DFT (LDA) run on tetragonal Cd₂SnGeAs₄ (I-4) finished: alloy formation enthalpy from the I-42d parent compounds CdSnAs₂ and CdGeAs₂ = 3.070 meV atom⁻¹, highest Γ-point phonon frequency of the simulation cell = 254.0 cm-1